{"compound": "LaNi2B", "space_group": "#180", "method": "DFT (r2SCAN)", "unscreened Drude plasma frequency ħω_p [eV]": 2.47, "minimum unscreened plasma energy over polarizations [eV]": 2.34, "lowest plasmon energy ħω_pl [eV]": 13.03, "plasmonic FOM (−Re ε/Im ε) at 633 nm": 0.05, "solar absorptivity of the opaque material [%]": 42, "VLT (10 nm film) [%]": 18}
{"compound": "GaHf4Se8", "space_group": "#166", "method": "r2SCAN+rVV10", "unscreened Drude plasma frequency ħω_p [eV]": 2.30, "minimum unscreened plasma energy over polarizations [eV]": 0.62, "lowest plasmon energy ħω_pl [eV]": 0.94, "width of the transparent region above the plasmon frequency [eV]": 0.69, "solar absorptivity of the opaque material [%]": 67, "VLT (10 nm film) [%]": 38}
{"compound": "Sc5Zr3", "space_group": "Cmmm", "method": "DFT (r2SCAN)", "unscreened Drude plasma frequency ħω_p [eV]": 2.48, "minimum unscreened plasma energy over polarizations [eV]": 2.13, "lowest plasmon energy ħω_pl [eV]": 6.75, "plasmonic FOM (−Re ε/Im ε) at 633 nm": 0.25, "solar absorptivity of the opaque material [%]": 39, "VLT (10 nm film) [%]": 28}
{"compound": "Mn3Al", "space_group": "#225", "method": "DFT (r2SCAN)", "unscreened Drude plasma frequency ħω_p [eV]": 4.40, "lowest plasmon energy ħω_pl [eV]": 15.20, "solar absorptivity of the opaque material [%]": 50, "VLT (10 nm film) [%]": 42, "average imaginary part of the interband relative permittivity (800–2500 nm)": 22}